DFT results

According to rev-vdW-DF2, the band of the skeletal bend at SiH bonded to two N and O (mixed with the skeletal bend at N bonded to two C, Hf and Si; one mode per cell) at the reacting site after the step Hf-O-H* + SiH(NMe2)3 → Hf-O-SiH(NMe2)2* + HNMe2 (earlier: HfCl4 binds at O-H and loses Cl as HCl, then H2O replaces the grafted group's Cl with OH, releasing HCl (three times)) on hydroxylated α-cristobalite SiO₂(101) (single silanols, 4.9 OH/nm²) (simulation cell of 1.6 nm²) (remark: such values missed their lab check in r2SCAN+rVV10; the product may have lower forms) has a harmonic wavenumber of 459 cm-1.